When Rh(CO)<sub>2</sub>(ads) → Rh(CO)(ads) + CO(ads) on Rh(100) is calculated with rev-vdW-DF2 (remark: this method puts whole depositions too far uphill), the reaction energy (each species adsorbed separately) is 0.14 eV.
We ran rev-vdW-DF2//r2SCAN+rVV10 on O<sub>2</sub> on GaN(0001) with H bonded to the outermost Ga layer, one free Ga site per four (coverage 0.95 per nm², reacted: O2H (with H from the surface, on Ga)) (remark: not checked against measurements; the slab has an unscreened polarization field; other products may be lower) and found that its reactive adsorption energy from the gas (negative if exothermic) is -2.29 eV.
When the O atom (of those within 4 Å) whose 1s level changes most at an O vacancy holding one H (charge -1; with two electrons trapped on metals) in amorphous InGaZnO<sub>4</sub> quenched at 270 K/ps is calculated with LAK ΔSCF on r2SCAN geometries (remark: not checked against measurements; a learned potential made the glass; without the cell's charged background, about 0.2 eV higher per unit of positive charge; most sites may ionize in a larger cell; some sites aren't minima in HSE06; some sites include a lasting rearrangement of the glass; most sites are probably less stable than at charge +1), the core-level O 1s binding-energy shift (relative to its element's mean in the defect-free film, mean over 26 sites) is -0.30 eV, the core-level O 1s binding-energy shift (relative to its element's mean in the defect-free film, lowest of 26 sites) is -1.54 eV, the core-level O 1s binding-energy shift (relative to its element's mean in the defect-free film, highest of 26 sites) is 0.78 eV, the core-level O 1s binding-energy shift (relative to its element's mean in the defect-free film, mean over the 3 sites where it's bonded to 1 Ga and 2 Zn) is -0.02 eV and the core-level O 1s binding-energy shift (relative to its element's mean in the defect-free film, mean over the 4 sites where it's bonded to 1 In and 2 Ga) is -0.03 eV.
When scission of the Si-O bond of SiH(CH<sub>3</sub>)<sub>2</sub>-OSiH<sub>3</sub> by water in aqueous medium, with SiH(CH<sub>3</sub>)<sub>2</sub>-OSiH<sub>3</sub> a cluster model of a silylated oxide or low-k film (microsolvated by 3 additional waters, in pure water, direct adduct-free channel) is calculated with r2SCAN-D4/SMD//B3LYP-D4 (remark: this method missed its lab check), the Gibbs energy barrier at 25 °C (largest rise from the reactants or any minimum reached first) is 106.6 kJ/mol and the log10 of the Eyring rate per bond in s⁻¹ (25 °C, in pure water) is -5.9.
When Sc<sub>Al</sub>-Mg<sub>Al</sub> in wurtzite aluminum nitride (charge 0, spin 1/2, about Cs symmetry, nucleus: Al with 4 N at 1.87 to 1.91 Å, 1.91 Å from the atom with the most spin, mean of 2 alike) is calculated with r2SCAN on HSE06 geometries (remark: the isotropic part lacks core polarization), the isotropic ²⁷Al hyperfine coupling a is -22.1 MHz and the axial ²⁷Al hyperfine coupling b (A∥ = a + 2b) is 0.80 MHz.
When an O atom (bonded to 1 Si at 1.70 Å and 2 Al at 1.90 to 1.96 Å; 2.7 Å from the defect's centre; 0.8 Å into the amorphous Al2O3 from the interface at the Si face (0001) of 4H-SiC) at interstitial H (charge -1; 2.8 Å into the amorphous Al2O3 from the interface at the Si face (0001) of 4H-SiC) in a stack of Al2O3 on 4H-SiC(0001) is calculated with PBEsol ΔSCF on HSE06 geometries (remark: atoms' shifts narrowly missed their lab check; one small model of the interface; includes a wider rearrangement of the stack; atoms move off their sites), the core-level O 1s binding-energy shift (relative to the mean line inside the amorphous Al2O3 without the defect) is -0.60 eV, the initial-state part of the O 1s shift (relative to the mean line inside the amorphous Al2O3 without the defect) is -0.11 eV and the final-state (screening) part of the O 1s shift (relative to the mean line inside the amorphous Al2O3 without the defect) is -0.49 eV.
We ran HSE on an O vacancy in amorphous In-Ga-Zn oxide (In:Ga:Zn = 2:1:1) (171-atom sample no. 5, Fermi level at the conduction band minimum, against ½O2) (remark: a learned potential made the glass; not checked against measurements) and found that its formation energy at the most stable site (charge +2) is 1.89 eV.
We ran HSE on N<sub>O</sub>-Ga<sub>In</sub> in cubic indium oxide (charge 0, spin 1/2, on the In site with 6 O at a mean 2.19 Å, about C1 symmetry, nucleus: In with 6 O at 2.13 to 2.23 Å, 4.19 Å from the atom with the most spin) (remark: the isotropic part lacks core polarization) and found that its principal ¹¹⁵In hyperfine value (smallest in size) is -13.0 MHz, its principal ¹¹⁵In hyperfine value (middle in size) is -14.8 MHz and its principal ¹¹⁵In hyperfine value (largest in size) is -15.3 MHz.
We ran r²SCAN on a freestanding 0.71-nm-thick (110)-oriented thin film of tetragonal zirconium trialuminide (Al<sub>3</sub>Zr) (space group I4/mmm) (D0₂₃ structure, 5 atomic layers, Al-terminated on both faces, 300 K, current along [1-10]) (remark: not checked against measurements) and found that its ballistic conductance per width (Fermi level shifted by -0.2 eV) is 5.04 G₀/nm, its ballistic conductance per width (Fermi level shifted by -0.1 eV) is 4.72 G₀/nm, its ballistic conductance per width (Fermi level shifted by +0.1 eV) is 3.25 G₀/nm and its ballistic conductance per width (Fermi level shifted by +0.2 eV) is 2.71 G₀/nm.
We ran GGA-PBEsol on the band of the C-H stretch of CH3 bonded to N (the lower in wavenumber of 2 such; one mode per cell) at the reacting site after the step HfCp(NMe2)3 → Hf(C5H5)(NMe2)2* + NMe2* on bare Si(100), with buckled dimers (p(2×2)) (1.2 nm² cell) (remark: the product may have lower forms) and found that its mean length of the stretching bonds is 1.115 Å.
When Ag on Ga's site in zinc-blende GaAs (space group F-43m) (net spin 2 μB at charge 0 and 1 μB at charge -1) is calculated with r²SCAN (remark: the carrier changes its orbital on the way; such barriers missed their lab check, and real ones can be far lower), the Marcus capture barrier (electron capture at charge 0) is 1.60 eV and the Marcus capture barrier (hole capture at charge -1) is 0.10 eV.
When an O atom (bonded to 2 In and 1 Ga; 2.98 Å from the defect) at an O vacancy (charge 0; the missing O was bonded to 3 In and 1 Ga; nearest metals Ga at 1.7 Å, In at 1.9 Å, In at 2.4 Å, In at 2.9 Å and In at 3.5 Å) in amorphous In-Ga-Zn oxide (In:Ga:Zn = 10:1:1) is calculated with HSE06 on r2SCAN geometries (remark: such values missed their lab check; a learned potential made the glass; the sign means little, as η is near 1), the quadrupole coupling C_Q of ¹⁷O is -3.14 MHz.